- AlBAs2 (No. 160), -1% [1-100] uniaxial strain: CHGNet 0.3.0 (machine-learned potential) volume 18.0 Å³/atom
- HfScSi (No. 46): BEEF-vdW volume 19.2 Å³/atom
- FeGa2Te4 (No. 111), -2.4% [001] uniaxial strain: DFT-HSE06 (remark: not the ground state) volume 30.8 Å³/atom
- YScRhNi (F-43m): DFT-HSE06 average DOS within approximately ±0.2 eV of the Fermi level 0.493 states/eV per atom, average vF 6.679 10⁵ m/s
- ZrW3B4 (No. 25): PET-OMAD-S (machine-learned potential) lowest optical phonon frequency at Γ (imaginary shown as negative) 110.9 1/cm
- YInS2 (No. 166): DFT-r2SCAN hole effective mass (harmonic mean over directions) 0.315 mₑ, G_Hill 25.90 GPa, isotropic Young's modulus in the Voigt–Reuss–Hill (VRH) scheme 65.65 GPa, elastic modulus C11 88.02 GPa, elastic modulus C12 24.34 GPa
- SrCu2Ge (No. 166): DFT-PBEsol resistivity ρ at 300 K 20.4 μΩ cm
- PtPdGeSi (No. 31): DFT-r2SCAN volume 15.6 Å³/atom
- GaAlAsBi (No. 156): DFT (LDA) (remark: doubtful: it includes the strain energy of another functional's geometry) E_f -0.08 eV per atom
- Ge3Si7 (Imm2): Tersoff (force field) lowest optical phonon frequency at Γ (imaginary shown as negative) 104.3 1/cm
- BaLaCu2Sb2 (No. 164): DFT (LDA) average DOS within approximately ±0.2 eV of the Fermi level 0.593 states/eV per atom
- Ca5Mg3Si4 (No. 215): DFT-PBEsol volume 26.2 Å³/atom